Calculated properties

aluminium tantalate (No. 12), Va_{Al}^0 defect, aluminum-rich environment by r²SCAN → formation energy E_f 13.5 eV
ε-copper(I) antimonide, Va_{Cu}^0 defect, 2a site (0.25, 0.25, 0.22), Cu-rich conditions by r²SCAN → formation energy E_f -0.2 eV
In2O3 (Pbca), neutral O vacancy, site 8c at 0.21 0.52 0.88, O-rich by r²SCAN → formation energy E_f 3.9 eV
HfZr5 (P6/mmm), neutral Zr vacancy, site 4h at 1/3 2/3 0.25, Zr-rich by r²SCAN → formation energy E_f 1.9 eV
Sr3ZnPtO6 (No. 167), Va_{O}^0 defect, oxygen-rich environment by r²SCAN → formation energy E_f 3.3 eV
monoclinic strontium chromate(VI), Va_{Sr}^0 defect, strontium-rich environment by r²SCAN → formation energy E_f 11.5 eV
Li8Pb3 (No. 166), Va_{Pb}^0 defect, 6c position, (x, y, z) = (0, 0, 0.45), lead-rich environment by r²SCAN → formation energy E_f 1.4 eV
lanthanum yttriate (No. 73), Va_{La}^0 defect, Wyckoff 8d, x = 0.25, y = 0.22, z = 0, lanthanum-rich growth by r²SCAN → formation energy E_f 12.8 eV
arsenopyrite-type RuSbTe, Va_{Sb}^0 defect, antimony-rich environment by r²SCAN → formation energy E_f 3.4 eV
CaCu4P2 (P42/mnm), neutral Cu vacancy, Cu-rich by r²SCAN → formation energy E_f 0.5 eV
Y2MoO6 (No. 142), Va_{O}^0 defect, 32g site at (0.17, 0.07, 0.84), under O-rich conditions by r²SCAN → formation energy E_f 4.3 eV
HfGeTe (P4/nmm), neutral Hf vacancy, Hf-rich by r2SCAN+rVV10 → formation energy E_f 3.8 eV
gamma′-TaCo3, Va_{Co}^0 defect, cobalt-rich environment by r²SCAN → formation energy E_f 1.9 eV
Ba2Mg3AgGe4 (No. 115), Va_{Ge}^0 defect, 1c position, (x, y, z) = (0.5, 0.5, 0.5), germanium-rich environment by r²SCAN → formation energy E_f 0.5 eV
BaRh2Ge2 (I4/mmm), neutral Ba vacancy, Ba-rich by r²SCAN → formation energy E_f 3.3 eV
La6Ni2Pd (No. 71), Va_{La}^0 defect, Wyckoff position 8n (0.31, 0.33, 0), La-rich limit by r²SCAN → formation energy E_f 1.1 eV
Rb2CdP2O7 (No. 14), Va_{P}^0 defect, in the phosphorus-rich limit, 4e position at fractional coordinates 0.25, 0.75, 0.59 by r²SCAN → formation energy E_f 10.6 eV
CaSn (No. 63), Va_{Ca}^0 defect, calcium-rich environment by r²SCAN → formation energy E_f 2.0 eV
ordered Mg0.5Zn0.5Se (No. 8), Va_{Se}^0 defect, 2a site (0.93, 0, 0.32), Se-rich conditions by r2SCAN+rVV10 → formation energy E_f 4.0 eV
zinc telluride, Va_{Te}^0 defect, tellurium-rich environment by r2SCAN+rVV10 → formation energy E_f 3.6 eV
mullite-type YMn2O5, Va_{Y}^0 defect, yttrium-rich environment by r2SCAN+U → formation energy E_f 12.7 eV
PrSbTe (No. 129), Va_{Sb}^0 defect, antimony-rich environment by r2SCAN+rVV10 → formation energy E_f 1.1 eV
La3Pt4 (No. 148), Va_{La}^0 defect, lanthanum-rich environment by r²SCAN → formation energy E_f 3.8 eV
LaAuAl (Pnma), neutral Au vacancy, Au-rich by r²SCAN (remark: ends as Al on Au's site beside a vacancy of Al) → formation energy E_f 2.1 eV
MnNiP (No. 189), Va_{P}^0 defect, 1a site (0, 0, 0), P-rich conditions by r²SCAN → formation energy E_f 1.9 eV
manganese distannide (No. 140), Va_{Sn}^0 defect, tin-rich environment by r²SCAN → formation energy E_f 0.9 eV
Sc2Fe3Si5 (No. 128), Va_{Fe}^0 defect, Wyckoff position 8h (0.36, 0.62, 0), in the Fe-rich limit by r²SCAN → formation energy E_f 1.9 eV
Mn5Ge2 (No. 72), Va_{Ge}^0 defect, germanium-rich environment by r²SCAN → formation energy E_f 2.5 eV
orthorhombic MnAl6, Va_{Mn}^0 defect, manganese-rich environment by r²SCAN → formation energy E_f 2.0 eV
Y5PdAl4 (No. 123), Va_{Y}^0 defect, 1a site (0, 0, 0), Y-rich conditions by r²SCAN → formation energy E_f 1.5 eV
HoAuSn (F-43m), neutral Sn vacancy, Sn-rich by r²SCAN (remark: ends as Au on Sn's site beside a vacancy of Au) → formation energy E_f 2.7 eV
KNOF2 (Pnma), neutral K vacancy, K-rich by r²SCAN → formation energy E_f 6.8 eV